First-principles data

Ti4Hf2Ir4Co2Al3Ga (Fmm2) by PBEsol → volume 14.6 Å³/atom
Sc2Ga3AlN6 (Cmmm) by PBEsol → transverse speed of sound in a polycrystal 5.029 km/s, elastic Debye temperature 770.6 K
Cr1 N2 W1 (Cm) by vdW-DF-cx → density of states within about 0.4 eV of the Fermi level 0.464 states/eV per atom, largest spin moment on one atom 2.259 μB
W3S4Te2 (Cm), sheet, 1 layer by r2SCAN (remark: doubtful: it includes the strain energy of another functional's geometry) → formation energy -0.59 eV/atom
Mg2Ir3Sb, (10-10) film, about 8 Å thick (on the ordered crystal's own axes), with Zn for the outermost Mg by HSE06 → work function 4.85 eV
Al2 Cu1 Pt1 Ti2 (11-20) surface (P-6m2), 6.5 Å film by PBEsol → density of states within about 0.2 eV of the Fermi level 0.983 states/eV per atom
Cu1 Hf4 Zn1 (P4/mmm) by MACE-MPA-0 (machine-learned potential) → lowest optical phonon at the zone centre (negative if imaginary) 60.49 cm⁻¹
Al1 Ir1 Mg1 Rh1 (110) surface (F-43m), 10.7 Å film by LDA → work function 4.77 eV